Bi₂Cu₃KNa₂ [R3̄m] / r²SCAN / atomic volume 25.2 Å^3/atom
AuNaPb [Imm2] / r²SCAN / decomposition energy (negative if stable) 12 meV per atom / N(EF) 0.28 per eV per atom
BiPbTe₄ [P2/m] / r2SCAN+rVV10 / calculated energy gap 0.00 eV
La₃Sb [Pm3̄m] / isotropic Eliashberg theory in PBEsol / Tc (isotropic Migdal–Eliashberg) 4.5 K
KYNi2Te4 [P4mm] / r2SCAN+rVV10 / hyperbolic bandwidth 0.82 eV / chroma in the L*a*b* color space 13 / L* 73 / redness (a*) 10 / CIE b* 8 / minimum ħω_p over polarizations 0.68 eV
GaSe (gallium monoselenide) [C2/m] / derived from perturbation theory for the dielectric response (r2SCAN) / difference between the in-plane principal refractive indices 0.169
ReO₃ (rhenium(VI) oxide) [P6₃22] / r²SCAN / electrical resistivity due to phonon scattering at 300 K along the least resistive direction 15.15 μΩ-cm
CsF₆Pa [R3̄] / r²SCAN / atomic volume 19.3 Å^3/atom
CdCN₂ (cadmium carbodiimide) [R3̄m] / r²SCAN (remark: without LO-TO splitting) / highest phonon wavenumber at q = 0 (without LO–TO splitting) 2041 cm-1
Cu₄Li₇Si₄ [P4̄3m] / r2SCAN, from the optical spectrum / Drude plasma frequency 6.23 eV
GeIrSe [P21/c], element: Ge / r2SCAN+rVV10, harmonic / RMS displacement of Ge along one axis at 298 K (r2SCAN+rVV10) 0.063 Å
Mg₂RaSe₄Sr [Cm] / r2SCAN+rVV10 / ρ_calc 4.88 g/cm^3 / cohesive energy per atom 4.11 eV/atom
Be₂F₅Li [C2] / r²SCAN / atomic volume 10.8 Å^3/atom
NaRbTe [P6̄2m] / r2SCAN+rVV10 / atomic volume 35.9 Å^3/atom
AcCaIr₃Ru [R3m] / GGA-PBE / ρ_calc 13.50 g/cm^3 / decomposition energy (negative if stable) 75 meV per atom / cohesive energy per atom 6.08 eV/atom / N(EF) 0.99 per eV per atom
BaBr₆ScTl [P2₁] / r²SCAN / pressure coefficient of the mean refractive index 62.19 10⁻³ per GPa / max. stress optical coefficient (SOC) 24.27 per TPa / maximum acousto-optic figure of merit M2 for longitudinal waves 123.51 10⁻¹⁵ s³/kg / max. Brillouin FOM (n⁷p²/ρv) 816.5 10⁻⁹ m² s/kg